Computed values

| Crystal | Symmetry | Method | Result |
|---|---|---|---|
| monoclinic SrGe2BrCl5 | Cm | r²SCAN+rVV10 | mean distance from Br to its 3 nearest neighbours 2.819 Å; mean distance from Cl to its 3 nearest neighbours 2.788 Å |
| monoclinic ordered CdBr0.75Cl1.25 | Pm | r²SCAN+D3(BJ) | mean distance from Br to its 3 nearest neighbours 2.760 Å; mean distance from Cl to its 3 nearest neighbours 2.654 Å |
| Sn4AsBr5 | C2/m | hybrid DFT (HSE06) | mean distance from Br to its 3 nearest neighbours 3.015 Å |
| monoclinic HgTi2I2Br2 | C2/m | DFT (r2SCAN) | mean distance from Br to its 3 nearest neighbours 2.738 Å; mean distance from I to its 3 nearest neighbours 2.779 Å |